Simulation summary

NaLaPb2 in P4/mmm; LDA; ΔE_f: -0.47 eV/atom
Hg2CdI6 in C2/c; r2SCAN+rVV10; ΔE_f: -0.43 eV/atom
strontium pyrotantalate in Cmcm; r2SCAN+rVV10; ΔE_f: -3.38 eV/atom
Zn2AlO2N in Cmc2_1; r2SCAN+rVV10; ΔE_f: -1.70 eV/atom